CoAl (space group Pm-3m), antisite disorder, long-range order parameter 0.51, where 1 is ordered and 0 random, begun with parallel moments; PBEsol (remark: a cell changed shape, which a film might not allow); ρ_calc: 6.02 g/cm3; ΔV/V0 vs. the defect-free crystal with equal site count (uncertainty ≥ 0.5 percentage points): 5.6 %
monoclinic (P21/c) HfO2 with Pr on 18.8% of the cation sites and compensating vacancies on 4.69% of the O sites, stress-free, one quasi-random Hf26Pr6O61 cell; r2SCAN+rVV10; mass density ρ: 9.322 g/cm3; effective polar phonon frequency: 309 cm-1
tetragonal Hf₀.₅Zr₀.₅O₂:Sc,V (P42/nmc, 9.38% Sc and 9.38% V relative to all cations), zero external stress, random alloy modelled by one Hf₁₃Zr₁₃Sc₃V₃O₆₄ SQS; r2SCAN+rVV10 (remark: the tetragonal cell is distorted, and is tetragonal only on average); mass density ρ: 7.537 g/cm3; effective polar phonon frequency: 234 cm-1
W (space group Im-3m, #229), copper atoms randomly occupying tungsten lattice sites, 12.0 for every 100 atomic sites of the perfect crystal; PBEsol; ρ_calc: 18.6 g/cm3; ΔV/V0 vs. the defect-free crystal with equal site count (uncertainty ≥ 0.5 percentage points): -2.4 %
tetragonal (P42/nmc) Hf0.75Zr0.25O2 with Ba on 6.25% of the cation sites and compensating vacancies on 3.12% of the O sites, stress-free, one quasi-random Hf23Zr7Ba2O62 cell; r2SCAN+rVV10 (remark: the tetragonal cell is distorted, and is tetragonal only on average); mass density ρ: 9.171 g/cm3; effective polar phonon frequency: 254 cm-1